Calculated properties

Br3 In2 Tl1 (Cmcm, orthorhombic) was studied in optB86b-vdW, where its formation energy equals -0.7 eV/atom.
BrCl (Cmcm) was studied in r²SCAN+rVV10, where its formation energy equals -0.1 eV/atom.
Bi2 Na1 Se4 Tl1 (R-3m, rhombohedral) was studied in r2SCAN, where its formation energy equals -0.7 eV/atom.
Within r2SCAN, Bi1 Lu2 Ni2 (Cmmm, orthorhombic) is found to have a formation energy of -0.6 eV/atom.
Ba3 Ce2 O7 (Cmc21, orthorhombic) was studied in r2SCAN, where its formation energy equals -3.3 eV/atom.
Within rev-vdW-DF2, Bi2 In2 P2 Se3 (R3m, rhombohedral) is found to have a formation energy of -0.2 eV/atom.
Co3 Mn1 Sn1 V1 (C2/m, monoclinic) was studied in r2SCAN, where its formation energy equals -0.2 eV/atom.
Within r²SCAN+rVV10, KSbO3 (Pm-3m) is found to have a formation energy of -1.8 eV/atom.